Calculated properties

Task: estimate the GGA-PBE result for Ta4ReRu3 (space group Im-3m).
Answer: enthalpy of formation -0.32 eV per atom

Q: What does r²SCAN+U give for F$_2$FeO$_6$S$_2$ (space group #2)?
A: The enthalpy of formation is -1.72 eV per atom.

Task: estimate the HSE06+D3 result for wulfenite (lead molybdenum oxide) (space group #88).
Answer: enthalpy of formation -1.77 eV per atom
When it is measured, the formation enthalpy is -1051.9 kJ/mol (wulfenite, 298.15 K).

Q: What does r²SCAN give for tellurium(VI) oxide (TeO$_3$) (space group #182)?
A: The enthalpy of formation is -0.86 eV per atom.
In experiments on TeO3 (R-3c), the formation enthalpy is -348 kJ/mol (298 K).

Q: What does r²SCAN+rVV10 give for I$_7$InRh$_2$ (space group #43)?
A: The enthalpy of formation is -0.32 eV per atom.

Task: estimate the HSEsol result for Ba$_3$Cl$_3$CsGe (space group #221).
Answer: enthalpy of formation -1.78 eV per atom

Task: estimate the r²SCAN result for C$_2$MoV (space group #194).
Answer: enthalpy of formation -0.22 eV per atom

Task: estimate the r²SCAN result for CoPV (space group #62) (non-spin-polarized).
Answer: enthalpy of formation -0.81 eV per atom

Task: estimate the r²SCAN+rVV10 result for Ag$_2$HgS$_4$Sn (space group #82).
Answer: enthalpy of formation -0.29 eV per atom

Q: What does r²SCAN give for Ge$_3$Si$_2$Y$_3$ (space group #189)?
A: The enthalpy of formation is -0.75 eV per atom.

Q: What does r²SCAN+D4 give for phosphorus trihydride (PH$_3$) (space group #160)?
A: The enthalpy of formation is -0.01 eV per atom.

Task: estimate the r²SCAN result for AcThPS3 (space group P21/m).
Answer: enthalpy of formation -2.06 eV per atom

Q: What does r²SCAN+rVV10 give for Br$_5$Cs$_4$Rb (space group #166)?
A: The enthalpy of formation is -2.04 eV per atom.

Q: What does r²SCAN give for Lu2GaNbO6 (space group P21/c)?
A: The enthalpy of formation is -2.93 eV per atom.

Q: What does r²SCAN+rVV10 give for CoIO$_6$Pb (space group #149)?
A: The enthalpy of formation is -0.93 eV per atom.

Q: What does GGA-PBE give for YAuSi (space group P63mc)?
A: The enthalpy of formation is -0.85 eV per atom.

Task: estimate the r²SCAN result for AlLiNi$_2$O$_6$ (space group #162) (non-spin-polarized).
Answer: enthalpy of formation -1.68 eV per atom

Q: What does r²SCAN+rVV10 give for AlCuP$_4$Si$_2$ (space group #82)?
A: The enthalpy of formation is -0.40 eV per atom.

Task: estimate the r²SCAN+D4 result for sulfur(II) chloride (SCl$_2$) (space group #4).
Answer: enthalpy of formation -0.21 eV per atom

Q: What does r²SCAN give for LuNi5 (space group P6/mmm)?
A: The enthalpy of formation is -0.30 eV per atom.

Q: What does r²SCAN give for KMn(SeO₄)₂ (space group P1̄)?
A: The enthalpy of formation is -1.22 eV per atom.

Q: What does r²SCAN give for caesium lead bromide (CsPbBr$_3$) (space group #63)?
A: The enthalpy of formation is -1.49 eV per atom.

Task: estimate the r²SCAN result for EuInZn (space group #194).
Answer: enthalpy of formation -0.47 eV per atom

Q: What does r²SCAN+rVV10 give for ClIW (space group #1) (non-spin-polarized)?
A: The enthalpy of formation is -0.56 eV per atom.

Q: What does r²SCAN give for Au$_3$CuKZn (space group #187)?
A: The enthalpy of formation is -0.21 eV per atom.

Q: What does r²SCAN give for lithium metaaluminate (LiAlO$_2$) (space group #129)?
A: The enthalpy of formation is -2.64 eV per atom.
When LiAlO2 (phase not stated) is measured, the formation enthalpy is -1190 kJ/mol (298 K).

Task: estimate the GGA-PBE result for InLu$_2$Pd$_4$Zn (space group #123).
Answer: enthalpy of formation -0.77 eV per atom

Task: estimate the r²SCAN result for Li3MnSb2 (space group I-42d).
Answer: enthalpy of formation -0.52 eV per atom

Task: estimate the GGA-PBE result for L12 CoPd$_3$.
Answer: enthalpy of formation 0.05 eV per atom

Q: What does GGA-PBE give for Be$_3$Ir (space group #223)?
A: The enthalpy of formation is -0.26 eV per atom.

Q: What does r²SCAN+D4 give for Pt$_2$Ti (space group #139)?
A: The enthalpy of formation is -0.86 eV per atom.

Task: estimate the r²SCAN result for Li9Ti10Ni10Al11 (space group P-4m2).
Answer: enthalpy of formation -0.46 eV per atom